Mo3Sn2Ge5 (I-4m2); SCAN; mean atomic volume: 23.5 Å^3/atom